Computed values

Calculations on ordered W0.75Mo0.25STe (Pm, no. 6) with PBE+D3(BJ) yield a volume of 21.3 Å³/atom. With GW (G0W0@LDA), we obtain for ordered In0.5Al0.5Sb (P-4m2, no. 115) (under 8 GPa pressure) a computed band gap of 1.12 eV.